We ran RPBE ΔSCF on r2SCAN+rVV10 geometries on a Se atom (bonded to 2 H, and to Ni of the surface) of intact adsorbed H2Se on bare (010) surface of NiSi (space group Pnma, b < a and b < c) (surface concentration Γ = 0.89 nm⁻²) (remark: not checked against measurements; the thin slab distorts; the surface is metastable, as it has a lower form; at best metastable, as a reacted form is lower) and found that its shift in Se 3d5/2 core ionisation energy (binding energy plus adsorbate-free surface work function) relative to selenium attached to 2 H in H2Se gas is -1.94 eV.